First-principles data

DFT (r2SCAN) run on amorphous Ru80P20 with one Ru atom replaced by Be, avg. over sites (remark: a learned potential made the glass) finished: local moment on the Be atom = 0 μ_B, dNN of Be = 2.34 Å